| Compound | Space group | System | Method | Result |
|---|---|---|---|---|
| Co2NiO3 | P-3m1 | transition: Néel | r2SCAN+U fit to orders, mean field | mean-field Néel temperature by the fit to orders 390 K |
| Ta4Cr2O13 | C2/m | transition: Néel | r2SCAN+U fit to orders | mean-field Néel temperature by the fit to orders 68 K; Curie-Weiss temperature by the fit to orders 68 K; magnon bandwidth by the fit to orders 21 meV |
| zinc-blende CoO | F-43m | transition: Néel | r2SCAN fit to orders, mean field | mean-field Néel temperature by the fit to orders 245 K |
| potassium ferrite | P3_121 | transition: Néel | r2SCAN+U fit to orders, mean field | mean-field Néel temperature by the fit to orders 1350 K |
| gaspéite (nickel carbonate) | - | transition: Néel | r2SCAN+U fit to orders | mean-field Néel temperature by the fit to orders 25 K; Curie-Weiss temperature by the fit to orders -9 K; magnon bandwidth by the fit to orders 7 meV; magnon speed by the fit to orders 1.7 km/s |
| Fe2CsF7 | Pmc2_1 | transition: Néel | r2SCAN+U fit to orders | mean-field Néel temperature by the fit to orders 475 K; Curie-Weiss temperature by the fit to orders -503 K; magnon bandwidth by the fit to orders 49 meV; magnon speed by the fit to orders 18.0 km/s |
| lithium iron(III) oxide | I-42d | transition: Néel | r2SCAN+U fit to orders | mean-field Néel temperature by the fit to orders 1109 K; Curie-Weiss temperature by the fit to orders -1158 K; magnon bandwidth by the fit to orders 115 meV; magnon speed by the fit to orders 38.6 km/s |
| FeCuRb2Cl6 | Fm-3m | transition: Néel | r2SCAN+rVV10 fit to orders, mean field | mean-field Néel temperature by the fit to orders 158 K |
| MnO | Pmmn | transition: Néel | r2SCAN+U fit to orders, mean field | mean-field Néel temperature by the fit to orders 404 K |
| V2RaF6 | P6_3/mmc | transition: Néel | r2SCAN+U fit to orders, mean field | mean-field Néel temperature by the fit to orders 805 K |
| Co2SrO4 | Ama2 | transition: Néel | r2SCAN+U fit to orders, mean field | mean-field Néel temperature by the fit to orders 1047 K |
| CaMn2O4 | Cmcm | transition: Néel | r2SCAN+U+rVV10 fit to orders, mean field | mean-field Néel temperature by the fit to orders 241 K |